r2SCAN meta-GGA predicts that YPtIn2 (space group Cmcm) has a width of the hyperbolic range of photon energy of 0.00 eV, a chroma C* of 2, a lightness L* of 78, a redness a* of 2, a yellowness b* of 2 and a least plasma energy over polarisations of 3.32 eV. r2SCAN, from the optical spectrum gives Sc4Se4S (space group P-1) a plasma energy of the free electrons of 2.78 eV.